- Cr₄Al₁₃Si₄ [F4̄3m]: r²SCAN electron occupation of the 3d subshell per chromium atom 5.6, occupied Cr 3d band center relative to the Fermi level -2.18 eV, electron occupation of the 3p subshell per aluminum atom 2.0, occupied Al 3p band center relative to the Fermi level -4.38 eV, electron occupation of the 3p subshell per silicon atom 2.8, occupied Si 3p band center relative to the Fermi level -4.30 eV
- CaNiFeO(PO₄)₂ [Pnma]: r²SCAN+U electron occupation of the 3d subshell per nickel atom 8.1, barycentre of the filled part of the Ni 3d band referenced to the valence band edge E_v -2.32 eV, electron occupation of the 3d subshell per iron atom 5.6, barycentre of the filled part of the Fe 3d band referenced to the valence band edge E_v -5.50 eV, electron occupation of the 3p subshell per phosphorus atom 1.0, barycentre of the filled part of the P 3p band referenced to the valence band edge E_v -5.19 eV
- K₂LiAsBr₆ [R3̄]: r²SCAN+rVV10 electron occupation of the 3p subshell per potassium atom 6.0, barycentre of the filled part of the K 3p band referenced to the valence band edge E_v -12.34 eV, electron occupation of the 4s subshell per arsenic atom 2.0, barycentre of the filled part of the As 4s band referenced to the valence band edge E_v -9.38 eV, electron occupation of the 4p subshell per arsenic atom 2.4, electron occupation of the 4p subshell per bromine atom 5.5
- TiV₁₂Mo₆ [P1̄]: r²SCAN electron occupation of the 3d subshell per titanium atom 2.9, occupied Ti 3d band center relative to the Fermi level -1.43 eV, electron occupation of the 3d subshell per vanadium atom 3.9, occupied V 3d band center relative to the Fermi level -1.43 eV, electron occupation of the 4d subshell per molybdenum atom 5.4, occupied Mo 4d band center relative to the Fermi level -2.25 eV
- CdAu₂F₁₂ [C2/c]: r²SCAN electron occupation of the 4d subshell per cadmium atom 9.9, barycentre of the filled part of the Cd 4d band referenced to the valence band edge E_v -5.28 eV, electron occupation of the 5d subshell per gold atom 7.9, barycentre of the filled part of the Au 5d band referenced to the valence band edge E_v -5.00 eV, electron occupation of the 2p subshell per fluorine atom 5.5, barycentre of the filled part of the F 2p band referenced to the valence band edge E_v -2.17 eV
- YTi₃Bi₄ [Fmmm]: r²SCAN electron occupation of the 4d subshell per yttrium atom 2.2, occupied Y 4d band center relative to the Fermi level -2.30 eV, electron occupation of the 3d subshell per titanium atom 3.0, occupied Ti 3d band center relative to the Fermi level -1.52 eV, electron occupation of the 6s subshell per bismuth atom 1.7, occupied Bi 6s band center relative to the Fermi level -11.39 eV
- CsNbWO₆ [Imma]: r²SCAN electron occupation of the 2p subshell per oxygen atom 4.9, barycentre of the filled part of the O 2p band referenced to the valence band edge E_v -2.16 eV
- LiNiOF₂ [P2₁/c]: r²SCAN+U electron occupation of the 3d subshell per nickel atom 8.2, barycentre of the filled part of the Ni 3d band referenced to the valence band edge E_v -2.90 eV, electron occupation of the 2p subshell per oxygen atom 4.6, barycentre of the filled part of the O 2p band referenced to the valence band edge E_v -3.40 eV, electron occupation of the 2p subshell per fluorine atom 5.8, barycentre of the filled part of the F 2p band referenced to the valence band edge E_v -4.24 eV